Calculated properties

At the HSE06-D3(BJ)//r2SCAN+rVV10 level, the reaction O-Si(NCO)3* + H2O → O-Si(NCO)2(OH)* + HNCO (co-reactant's ligand exchange; following O-H* + Si(NCO)4 → O-Si(NCO)3* + HNCO; the grafted Si is bonded to one O of the surface) on amorphous SiO2 with 4.1 × 10¹⁴ OH groups/cm² (1.45 nm² cell) (remark: r2SCAN+rVV10 missed its lab check on barriers; a higher saddle may lie on the way; one patch of a glass that a learned potential made) shows an activation energy from the adsorbed state of 0.93 eV, an energy of the activated complex with the isolated reactants taken as zero of 0.43 eV and an activation barrier for the reverse reaction, starting from the adsorbed products of 1.26 eV.